Crystal	Space group	Case	Functional	Remark	Result
ordered W₀.₅Mo₀.₅	Pmmm, #47	W-site Zr (ZrW) (next to 4 Mo and 4 W), 25% Zr doping	SCAN	-	average DOS within approximately ±0.4 eV of the Fermi level 0.482 states/eV per atom
RhCo	P-6m2, #187	Co-site Ni (NiCo), doped with 8.33% nickel and biaxially strained by +2% in the (0001) plane	GGA-PBEsol	-	average DOS within approximately ±0.4 eV of the Fermi level 1.243 states/eV per atom; spin polarization around the Fermi energy -10.17 %; net spin magnetic moment per cell 28.34 μ_B; largest atomic spin magnetic moment 1.952 μ_B
Li₂MnFeO₄	Pmm2, #25	Li-site Mg (MgLi) (site 2 of 2), 25% Mg doping	GGA-PBEsol	-	average DOS within approximately ±0.4 eV of the Fermi level 0.410 states/eV per atom; spin polarization around the Fermi energy -50.58 %; net spin magnetic moment per cell 15 μ_B; largest atomic spin magnetic moment 3.736 μ_B
ordered Sn₁.₅Ge₀.₅C	P3m1, #156	C-site N (NC) (site 2 of 2), 25% N doping	LDA	-	average DOS within approximately ±0.4 eV of the Fermi level 0.251 states/eV per atom
Hf₂CSn MAX phase	-	-	GGA-PBEsol	doubtful	average DOS within approximately ±0.4 eV of the Fermi level 0.320 states/eV per atom
CsCl-type RuSi	Pm-3m, #221	-	GGA-PBE	-	average DOS within approximately ±0.4 eV of the Fermi level 0.144 states/eV per atom
NbW₂MoS₈	P-6m2, #187	S-site Sb (SbS) (site 4 of 4), 12.5% Sb doping	LDA	doubtful	average DOS within approximately ±0.4 eV of the Fermi level 0.125 states/eV per atom
Al₅Ga₇C₃	P1, #1	-	PBE+D3	-	average DOS within approximately ±0.4 eV of the Fermi level 0.261 states/eV per atom
B2 TiOs	-	Os-site Au (AuOs), sublattice concentration 1/16	GGA-PBE	-	average DOS within approximately ±0.4 eV of the Fermi level 0.347 states/eV per atom
NaFeAs	P4/nmm, #129	neutral Fe vacancy (VFe), supercell of 24 atoms	LDA	-	average DOS within approximately ±0.4 eV of the Fermi level 0.576 states/eV per atom; spin polarization around the Fermi energy -2.56 %; net spin magnetic moment per cell 0.621 μ_B; largest atomic spin magnetic moment 0.155 μ_B
bcc Ru	-	-	r²SCAN	-	average DOS within approximately ±0.4 eV of the Fermi level 1.816 states/eV per atom; elastic constant C11 58.29 GPa; elastic constant C12 429.5 GPa; elastic constant C44 183.9 GPa
ordered GaAs₀.₂Sb₀.₈	R3m, #160	Sb-site Te (TeSb) (site 1 of 4), 6.25% Te doping	r²SCAN	-	average DOS within approximately ±0.4 eV of the Fermi level 0.089 states/eV per atom
ordered TiSi₀.₅Ge₀.₅	C2/m, #12	-	LDA	-	average DOS within approximately ±0.4 eV of the Fermi level 0.658 states/eV per atom
ordered Hf₀.₂Zr₀.₄Ti₀.₄N	Cm, #8	neutral antisite Ti on the Zr sublattice (TiZr) (site 2 of 2), supercell of 30 atoms	GGA-PBE	-	average DOS within approximately ±0.4 eV of the Fermi level 0.393 states/eV per atom
LiTi₂O₄	I4₁/amd, #141	-	GGA-PBE	-	average DOS within approximately ±0.4 eV of the Fermi level 0.359 states/eV per atom
W₂MoSi₆	Fmmm, #69	neutral antisite Mo on the Si sublattice (MoSi) (next to 3 Mo, 5 Si and 2 W), supercell of 27 atoms	GGA-PBEsol	doubtful	average DOS within approximately ±0.4 eV of the Fermi level 0.336 states/eV per atom
1T-TiS₂	P-3m1, #164	-	PBE+D3(BJ)	doubtful	average DOS within approximately ±0.4 eV of the Fermi level 0.215 states/eV per atom
Au2CuSn3	P-3m1	-	r²SCAN	-	average DOS within approximately ±0.4 eV of the Fermi level 0.324 states/eV per atom
LuOs₃B₂	P6/mmm, #191	-	r²SCAN+SOC	-	average DOS within approximately ±0.4 eV of the Fermi level 0.543 states/eV per atom
InGaSe2	P4/mmm	-	GGA-PBEsol	-	average DOS within approximately ±0.4 eV of the Fermi level 0.381 states/eV per atom
IrPdGe	P4/nmm, #129	neutral Ge vacancy (VGe), supercell of 24 atoms	GGA-PBEsol	-	average DOS within approximately ±0.4 eV of the Fermi level 0.808 states/eV per atom
Nb2WVO8	Cmm2	neutral Nb vacancy (site 2 of 2), 24-atom cell	r²SCAN	not the ground state	average DOS within approximately ±0.4 eV of the Fermi level 0.130 states/eV per atom; spin polarization around the Fermi energy 74.07 %; net spin magnetic moment per cell 3 μ_B; largest atomic spin magnetic moment 1.217 μ_B
RuCuAl₄	P4/nmm, #129	-	WC	-	average DOS within approximately ±0.4 eV of the Fermi level 0.423 states/eV per atom
(010)-oriented MnP-type PdGe surface	-	film thickness 7.0 Å	optB86b-vdW	-	average DOS within approximately ±0.4 eV of the Fermi level 0.425 states/eV per atom
Zr2CSi	Pmc21	neutral C-on-Si antisite, 32-atom cell	r²SCAN	-	average DOS within approximately ±0.4 eV of the Fermi level 0.305 states/eV per atom
Ti₃Cr₂N₅	C2/m, #12	-	TPSS	-	average DOS within approximately ±0.4 eV of the Fermi level 0.367 states/eV per atom; spin polarization around the Fermi energy -26.56 %; largest atomic spin magnetic moment 2.239 μ_B
Cr3Si-type Mo₃Si	-	Si-site Ge (GeSi), sublattice concentration 1/8	r²SCAN	-	average DOS within approximately ±0.4 eV of the Fermi level 0.463 states/eV per atom
FeRu3	Pm-3m	-	revPBE	-	average DOS within approximately ±0.4 eV of the Fermi level 1.103 states/eV per atom; spin polarization around the Fermi energy -9.53 %; largest atomic spin magnetic moment 1.673 μ_B
ordered W₀.₅Mo₀.₅N	P3m1, #156	neutral antisite Mo on the W sublattice (MoW) (site 1 of 2), -2% biaxial strain in the (0001) plane, 32-atom supercell	rSCAN	-	average DOS within approximately ±0.4 eV of the Fermi level 0.362 states/eV per atom
ScOs2	P63/mmc	Zr substituting for Sc, 25% Zr	GGA-PBEsol	-	average DOS within approximately ±0.4 eV of the Fermi level 0.917 states/eV per atom
MAX-phase Ti₂GaC	-	Ga-site Zn (ZnGa), sublattice concentration 1/8	GGA-PBEsol	-	average DOS within approximately ±0.4 eV of the Fermi level 0.434 states/eV per atom
hexagonal Ta₅Si₃	-	-	GGA-PBE	-	average DOS within approximately ±0.4 eV of the Fermi level 0.616 states/eV per atom